Computed values

Q: What does r²SCAN on HSE06 geometries give for Ti on Al's site next to Zr on Al's site in wurtzite AlN [P63mc] (charge +1, spin 1/2, about Cs symmetry, nucleus: Al with 4 N at 1.88 to 1.93 Å, 3.0 Å from the atom with the most spin)?
A: The quadrupole coupling eQVzz/h of ²⁷Al is 4.33 MHz and the net spin on the atom (in its Voronoi cell) is 0.009 electrons.

Task: estimate the PBEsol on HSE06 geometries result for Hf on Al's site next to a vacancy of O in theta-Al2O3 [C2/m] (charge 0, spin 1/2, on the Al site with 6 O at a mean 1.93 Å and the O site with 3 Al at a mean 1.79 Å, about Cs symmetry, nucleus: Al with 3 O at 1.78 to 1.83 Å, 2.86 Å from the atom with the most spin, mean of 2 alike).
Answer: quadrupole coupling eQVzz/h of ²⁷Al 5.47 MHz and net spin on the atom (in its Voronoi cell) 0.138 electrons